Relaxed structures from a DFT study of these cases:
- the reaction Sc(OH)2* + F* + H2O(g) → Sc(OH)3* + HF(g) at a top Sc atom (originally bonded to 5 F) on ScF3(100) at its fivefold site
- the reaction Sc(OH)3* → Sc vacancy + Sc(OH)3(g) at a top Sc atom (originally bonded to 5 F) on ScF3(100) at its fivefold site
- the reaction Sc* + 3 F* → Sc vacancy + ScF3(g) at a top Sc atom (originally bonded to 5 F) on ScF3(100) at its fivefold site
- the reaction Sc* + 3 F* + 3 H2O(g) → Sc vacancy + Sc(OH)3(g) + 3 HF(g) at a top Sc atom (originally bonded to 5 F) on ScF3(100) at its fivefold site
- the etch reaction ScF3(s) + 3 H2O(g) → Sc(OH)3(g) + 3 HF(g) of bulk ScF3 (Pm-3m)
- a top Sc atom (originally bonded to 5 F) carrying 2 OH (the surface has 2 F fewer) on ScF3(100) at its fivefold site
- a top Sc atom (originally bonded to 5 F) carrying 3 OH (the surface has 3 F fewer) on ScF3(100) at its fivefold site

They can include metastable forms and reference structures, such as a clean host or a free molecule. Learned potentials proposed many of the starting structures, and made any amorphous part.

A slab (87 F, 3 H, 3 O and 30 Sc atoms), relaxed in r2SCAN+rVV10 with the first 35 atoms held:
123
Lattice="12.7155 0 0 0 12.7155 0 0 0 32.5" pbc="T T F"
F 8.837 1.39 6.002
F 1.21 3.934 6.002
F 6.298 6.477 6
F 11.379 9.02 6.001
F 3.749 11.561 6.002
Sc 8.912 1.263 7.825
Sc 1.282 3.806 7.824
Sc 6.368 6.349 7.822
Sc 11.455 8.892 7.823
Sc 3.825 11.435 7.824
F 10.866 0.598 7.906
F 0.639 1.844 7.917
F 3.237 3.141 7.907
F 5.725 4.387 7.915
F 8.323 5.684 7.906
F 10.812 6.931 7.918
F 0.694 8.227 7.903
F 3.183 9.474 7.919
F 5.78 10.771 7.904
F 8.268 12.017 7.918
F 4.487 0.663 8.087
F 6.963 1.904 8.101
F 9.573 3.205 8.089
F 12.049 4.447 8.099
F 1.943 5.748 8.091
F 4.419 6.989 8.096
F 7.029 8.292 8.088
F 9.506 9.533 8.1
F 12.117 10.835 8.087
F 1.877 12.076 8.102
Sc 0.005 0.001 8.293
Sc 5.091 2.544 8.293
Sc 10.177 5.087 8.293
Sc 2.548 7.63 8.292
Sc 7.634 10.173 8.293
F 8.966 1.121 9.989
F 1.356 3.69 9.976
F 6.413 6.195 9.971
F 11.541 8.771 9.968
F 3.909 11.325 9.999
F 12.662 0.115 10.209
F 5 2.693 10.211
F 10.087 5.268 10.199
F 2.46 7.777 10.207
F 7.525 10.413 10.188
F 7.041 8.255 11.814
F 9.593 3.184 11.897
Sc 1.278 3.805 11.931
Sc 6.367 6.348 11.924
Sc 11.464 8.884 11.92
F 9.559 9.582 11.892
F 4.501 0.626 12.027
Sc 8.926 1.286 11.964
F 6.995 1.912 11.97
F 12.089 4.484 11.954
F 1.954 5.709 12.001
F 4.461 7.016 11.98
F 12.141 10.781 12.015
Sc 3.839 11.436 11.958
F 1.938 12.098 12.019
F 10.803 0.566 12.202
F 0.618 1.91 12.188
F 3.169 3.145 12.246
F 5.705 4.472 12.244
F 8.251 5.693 12.217
F 10.787 7.003 12.19
F 0.629 8.229 12.231
F 3.179 9.545 12.216
Sc 7.652 10.126 12.189
Sc 5.102 2.542 12.277
Sc 10.179 5.076 12.259
Sc 2.556 7.619 12.268
F 5.74 10.775 12.262
F 8.212 12.084 12.282
Sc 0.017 12.7 12.27
F 8.86 1.555 13.966
F 1.109 3.96 13.985
F 6.32 6.691 13.975
F 11.26 9.012 13.977
F 3.814 11.582 14.043
F 7.704 9.778 14.135
H 7.351 12.353 14.064
F 5.23 2.424 14.228
F 10.214 4.943 14.21
F 2.607 7.513 14.219
F 0.114 12.573 14.217
O 7.538 12.263 15.003
F 10.676 0.483 15.927
Sc 8.698 1.02 15.917
Sc 1.213 3.823 15.902
Sc 6.358 6.555 15.902
Sc 11.337 8.849 15.893
F 3.08 3.18 15.974
F 5.685 4.66 16.046
F 0.509 8.222 16.044
Sc 3.769 11.515 15.971
F 8.173 5.767 16.086
F 3.115 9.628 16.087
Sc 7.623 10.509 16.055
F 0.575 1.942 16.152
F 10.718 6.989 16.158
F 4.415 0.649 16.3
Sc 5.076 2.649 16.35
F 9.527 2.974 16.263
F 12.083 4.444 16.313
F 1.885 5.67 16.275
F 4.487 7.117 16.293
F 9.493 9.591 16.264
F 12.033 10.687 16.257
Sc 12.609 12.694 16.337
Sc 10.075 4.934 16.351
Sc 2.487 7.659 16.35
F 6.99 8.424 16.363
F 5.611 10.805 16.429
F 1.912 12.096 16.351
O 7.052 2.037 16.631
O 8.469 11.998 17.211
H 7.34 2.596 17.366
H 9.171 11.81 17.843
F 12.378 0.05 18.159
F 4.853 2.948 18.154
F 9.926 5.077 18.175
F 2.388 7.812 18.173

A slab (87 F, 3 H, 3 O and 30 Sc atoms), relaxed in r2SCAN+rVV10 with the first 35 atoms held:
123
Lattice="12.7155 0 0 0 12.7155 0 0 0 32.5" pbc="T T F"
F 8.837 1.39 6.002
F 1.21 3.934 6.002
F 6.298 6.477 6
F 11.379 9.02 6.001
F 3.749 11.561 6.002
Sc 8.912 1.263 7.825
Sc 1.282 3.806 7.824
Sc 6.368 6.349 7.822
Sc 11.455 8.892 7.823
Sc 3.825 11.435 7.824
F 10.866 0.598 7.906
F 0.639 1.844 7.917
F 3.237 3.141 7.907
F 5.725 4.387 7.915
F 8.323 5.684 7.906
F 10.812 6.931 7.918
F 0.694 8.227 7.903
F 3.183 9.474 7.919
F 5.78 10.771 7.904
F 8.268 12.017 7.918
F 4.487 0.663 8.087
F 6.963 1.904 8.101
F 9.573 3.205 8.089
F 12.049 4.447 8.099
F 1.943 5.748 8.091
F 4.419 6.989 8.096
F 7.029 8.292 8.088
F 9.506 9.533 8.1
F 12.117 10.835 8.087
F 1.877 12.076 8.102
Sc 0.005 0.001 8.293
Sc 5.091 2.544 8.293
Sc 10.177 5.087 8.293
Sc 2.548 7.63 8.292
Sc 7.634 10.173 8.293
F 8.884 1.181 9.992
F 1.26 3.724 9.976
F 6.39 6.227 10.001
F 11.495 8.774 9.976
F 3.862 11.308 9.972
F 0.026 0.144 10.201
F 5.171 2.703 10.197
F 10.16 5.225 10.214
F 2.51 7.765 10.21
F 7.552 10.28 10.208
F 4.574 0.597 11.904
F 3.152 3.08 11.945
Sc 1.272 3.81 11.935
Sc 11.448 8.901 11.933
Sc 3.82 11.429 11.925
F 10.804 0.52 12.006
Sc 8.934 1.249 11.973
F 9.595 3.169 11.978
F 1.983 5.703 11.996
Sc 6.36 6.338 11.962
F 7.067 8.223 12.031
F 9.555 9.611 12.011
F 12.191 10.782 11.965
F 1.944 12.164 12.044
F 12.113 4.525 12.125
F 4.474 7.046 12.075
F 0.561 1.945 12.226
F 7.025 2.012 12.235
Sc 5.053 2.522 12.209
F 8.237 5.631 12.171
F 10.734 7.028 12.242
F 0.605 8.178 12.175
F 3.103 9.568 12.221
F 5.683 10.705 12.188
F 8.158 12.105 12.194
F 5.658 4.451 12.27
Sc 10.176 5.08 12.284
Sc 2.541 7.624 12.275
Sc 7.627 10.161 12.27
Sc 0.008 12.712 12.265
F 9.162 1.323 13.975
F 1.52 3.89 13.999
F 11.435 9.126 13.988
F 3.799 11.682 13.981
H 7.297 2.877 14.095
F 6.383 6.402 14.054
F 4.726 2.444 14.158
F 10.155 4.929 14.237
F 2.565 7.556 14.227
F 7.643 10.034 14.219
F 12.669 12.652 14.22
O 7.198 2.666 15.028
Sc 8.664 1.485 15.929
Sc 1.472 3.827 15.928
Sc 11.447 8.973 15.907
Sc 3.767 11.567 15.9
F 8.143 12.219 15.943
Sc 6.426 6.415 15.983
F 10.826 7.098 15.978
F 0.696 2.005 16.099
Sc 5.439 2.558 16.075
F 3.154 9.678 16.078
F 5.624 10.859 16.136
F 10.626 0.653 16.237
F 12.302 4.494 16.154
F 8.282 5.75 16.234
F 4.556 7.075 16.203
F 0.598 8.299 16.175
F 1.918 12.181 16.229
F 4.524 0.682 16.297
F 2.046 5.699 16.291
F 7.033 8.267 16.349
F 9.588 9.605 16.271
Sc 7.622 10.289 16.34
F 12.093 10.809 16.321
Sc 12.582 0.102 16.363
F 3.348 3.193 16.363
F 5.727 4.569 16.449
Sc 10.282 5.108 16.368
Sc 2.58 7.7 16.363
O 9.699 3.12 16.64
O 6.929 1.702 17.222
H 10.303 2.811 17.329
H 6.74 0.992 17.845
F 12.674 0.269 18.189
F 10.493 5.385 18.175
F 2.625 7.809 18.191
F 7.572 10.554 18.159

A slab (87 F, 3 H, 3 O and 30 Sc atoms), relaxed in r2SCAN+rVV10 with the first 35 atoms held:
123
Lattice="12.7155 0 0 0 12.7155 0 0 0 32.5" pbc="T T F"
F 8.837 1.39 6.002
F 1.21 3.934 6.002
F 6.298 6.477 6
F 11.379 9.02 6.001
F 3.749 11.561 6.002
Sc 8.912 1.263 7.825
Sc 1.282 3.806 7.824
Sc 6.368 6.349 7.822
Sc 11.455 8.892 7.823
Sc 3.825 11.435 7.824
F 10.866 0.598 7.906
F 0.639 1.844 7.917
F 3.237 3.141 7.907
F 5.725 4.387 7.915
F 8.323 5.684 7.906
F 10.812 6.931 7.918
F 0.694 8.227 7.903
F 3.183 9.474 7.919
F 5.78 10.771 7.904
F 8.268 12.017 7.918
F 4.487 0.663 8.087
F 6.963 1.904 8.101
F 9.573 3.205 8.089
F 12.049 4.447 8.099
F 1.943 5.748 8.091
F 4.419 6.989 8.096
F 7.029 8.292 8.088
F 9.506 9.533 8.1
F 12.117 10.835 8.087
F 1.877 12.076 8.102
Sc 0.005 0.001 8.293
Sc 5.091 2.544 8.293
Sc 10.177 5.087 8.293
Sc 2.548 7.63 8.292
Sc 7.634 10.173 8.293
F 8.965 1.09 9.987
F 1.34 3.69 9.997
F 6.412 6.207 9.972
F 11.494 8.734 9.967
F 3.907 11.323 9.978
F 12.618 0.205 10.192
F 4.991 2.696 10.203
F 10.149 5.282 10.206
F 2.48 7.734 10.212
F 7.573 10.415 10.201
F 7.043 8.255 11.848
F 6.998 1.923 11.894
F 9.632 3.165 11.853
Sc 6.378 6.347 11.927
Sc 11.45 8.88 11.917
F 12.141 10.782 11.866
Sc 3.81 11.442 11.934
F 1.912 12.124 11.881
F 4.501 0.621 12.024
Sc 8.913 1.28 11.956
Sc 1.293 3.785 11.957
F 12.122 4.496 12.035
F 4.47 7.022 12.026
F 9.547 9.574 11.987
F 1.971 5.689 12.069
F 10.778 0.516 12.202
F 0.593 1.897 12.236
F 3.181 3.114 12.207
F 5.704 4.47 12.227
F 8.265 5.667 12.189
F 0.62 8.2 12.184
F 3.143 9.552 12.189
Sc 7.62 10.145 12.232
F 5.698 10.769 12.216
Sc 12.713 12.686 12.211
Sc 5.116 2.534 12.265
Sc 10.193 5.06 12.264
F 10.776 7.006 12.283
Sc 2.554 7.618 12.277
F 8.226 12.091 12.408
F 8.788 1.659 13.939
F 1.278 3.831 14.038
F 6.386 6.614 13.983
F 11.455 9.192 13.961
F 3.635 11.621 14.007
F 5.243 2.441 14.215
F 10.227 4.83 14.211
F 2.595 7.589 14.236
F 7.592 9.864 14.165
F 0.253 12.345 14.153
H 8.271 12.109 14.508
F 11.151 1.233 14.95
O 8.464 12.085 15.455
Sc 9.25 1.275 15.861
Sc 6.451 6.474 15.907
F 10.94 7.061 15.905
Sc 11.468 8.961 15.87
Sc 3.705 11.566 15.934
Sc 12.454 0.151 16.047
Sc 1.403 3.814 15.956
F 3.278 3.195 16.144
F 5.888 4.559 16.1
F 8.331 5.86 16.073
F 5.618 10.898 16.114
F 4.556 7.042 16.226
F 0.626 8.343 16.179
F 9.602 9.487 16.249
F 3.153 9.667 16.18
F 4.447 0.654 16.283
F 7.238 1.814 16.263
Sc 5.333 2.552 16.349
F 12.264 4.482 16.258
Sc 10.277 5.108 16.324
F 2 5.685 16.258
Sc 7.656 10.337 16.252
F 12.074 10.849 16.308
F 0.688 1.947 16.376
Sc 2.59 7.675 16.376
F 7.006 8.323 16.421
F 1.815 12.189 16.363
O 9.632 3.154 16.657
O 10.702 0.337 17.154
H 9.4 3.197 17.594
H 10.402 12.35 17.742
F 7.945 10.947 17.972
F 10.235 5.424 18.145
F 5.249 2.696 18.174
F 2.569 7.731 18.207

A slab (87 F, 3 H, 3 O and 30 Sc atoms), relaxed in r2SCAN+rVV10 with the first 35 atoms held:
123
Lattice="12.7155 0 0 0 12.7155 0 0 0 32.5" pbc="T T F"
F 8.837 1.39 6.002
F 1.21 3.934 6.002
F 6.298 6.477 6
F 11.379 9.02 6.001
F 3.749 11.561 6.002
Sc 8.912 1.263 7.825
Sc 1.282 3.806 7.824
Sc 6.368 6.349 7.822
Sc 11.455 8.892 7.823
Sc 3.825 11.435 7.824
F 10.866 0.598 7.906
F 0.639 1.844 7.917
F 3.237 3.141 7.907
F 5.725 4.387 7.915
F 8.323 5.684 7.906
F 10.812 6.931 7.918
F 0.694 8.227 7.903
F 3.183 9.474 7.919
F 5.78 10.771 7.904
F 8.268 12.017 7.918
F 4.487 0.663 8.087
F 6.963 1.904 8.101
F 9.573 3.205 8.089
F 12.049 4.447 8.099
F 1.943 5.748 8.091
F 4.419 6.989 8.096
F 7.029 8.292 8.088
F 9.506 9.533 8.1
F 12.117 10.835 8.087
F 1.877 12.076 8.102
Sc 0.005 0.001 8.293
Sc 5.091 2.544 8.293
Sc 10.177 5.087 8.293
Sc 2.548 7.63 8.292
Sc 7.634 10.173 8.293
F 8.968 1.123 9.967
F 1.367 3.685 9.976
F 6.435 6.221 9.972
F 11.521 8.764 9.976
F 3.879 11.331 9.973
F 12.664 0.134 10.21
F 4.996 2.689 10.211
F 10.099 5.268 10.204
F 2.471 7.76 10.208
F 7.574 10.338 10.204
Sc 8.91 1.269 11.923
F 9.58 3.178 11.909
Sc 1.287 3.803 11.929
F 12.097 4.474 11.948
Sc 6.378 6.352 11.925
F 7.04 8.258 11.949
Sc 11.46 8.888 11.93
Sc 3.828 11.438 11.927
F 4.482 0.635 12.006
F 7 1.925 11.952
F 1.959 5.708 12.008
F 4.47 7.015 11.987
F 9.554 9.558 11.982
F 12.127 10.795 11.98
F 1.919 12.098 12.037
F 10.8 0.604 12.181
F 0.629 1.911 12.202
F 5.713 4.464 12.211
F 8.266 5.69 12.225
F 10.799 6.999 12.24
F 0.634 8.226 12.213
F 3.169 9.545 12.191
F 5.724 10.78 12.182
Sc 5.105 2.538 12.277
F 3.179 3.153 12.257
Sc 10.191 5.069 12.259
Sc 2.561 7.62 12.27
Sc 7.646 10.165 12.257
F 8.255 12.092 12.252
Sc 0.004 12.705 12.277
F 8.858 1.531 13.961
F 1.143 3.96 13.987
F 6.295 6.533 13.99
F 11.392 9.084 13.99
F 3.802 11.565 13.986
F 5.265 2.413 14.235
F 10.274 4.861 14.209
F 2.633 7.518 14.226
F 7.683 9.945 14.203
F 12.691 12.608 14.236
Sc 8.906 1.276 15.888
Sc 1.305 3.801 15.894
Sc 6.399 6.383 15.903
Sc 11.475 8.895 15.901
Sc 3.84 11.443 15.901
F 8.536 12.003 15.871
F 3.221 3.292 15.978
F 8.319 5.918 16.043
F 11.02 6.969 15.996
F 0.838 1.888 16.122
F 5.99 4.433 16.14
F 0.673 8.388 16.116
F 3.375 9.522 16.149
F 5.774 10.956 16.065
F 1.939 11.905 16.164
F 4.337 0.606 16.336
F 12.106 4.23 16.326
Sc 10.207 5.075 16.337
F 1.811 5.688 16.27
F 4.495 6.824 16.271
F 9.577 9.334 16.31
Sc 7.69 10.179 16.321
F 11.956 10.785 16.307
O 10.853 0.968 16.437
Sc 5.136 2.539 16.376
Sc 2.58 7.613 16.372
F 6.891 8.26 16.363
Sc 0.017 12.695 16.387
O 9.19 3.228 16.506
O 6.989 1.507 16.62
H 11.051 1.701 17.037
H 6.744 0.744 17.162
H 8.52 3.414 17.178
F 7.612 10.592 18.109
F 0.202 0.093 18.209
F 4.889 2.766 18.179
F 10.11 5.351 18.154
F 2.52 7.706 18.195

A molecule (3 H, 3 O and 1 Sc atoms), relaxed in r2SCAN+rVV10:
7
pbc="F F F"
Sc 0 -0.001 0.006
O 1.766 -0.504 0.385
H 2.671 -0.741 0.562
O -1.426 -1.02 0.671
H -2.159 -1.53 1.001
O -0.339 1.514 -1.045
H -0.513 2.282 -1.58
